Q: What does DFT (r2SCAN) give for monoclinic KCrSnS4 in Pm (absolute temperature 300 K)?
A: The wavenumber below which modes carry 50% of the heat in a polycrystal with 100 nm grains is 71 1/cm and the wavenumber below which modes carry 90% of the heat in a polycrystal with 100 nm grains is 203 1/cm.

Q: What does r2SCAN + spin-orbit coupling give for electron transport in orthorhombic Ag2ZnAlF7 in Imma?
A: The Seebeck coefficient at 900 K and a carrier concentration of 1e+18 cm⁻³ is -557 μV/K, the Seebeck coefficient at 900 K and a carrier concentration of 1e+19 cm⁻³ is -360 μV/K and the Seebeck coefficient at 900 K and a carrier concentration of 1e+20 cm⁻³ is -174 μV/K.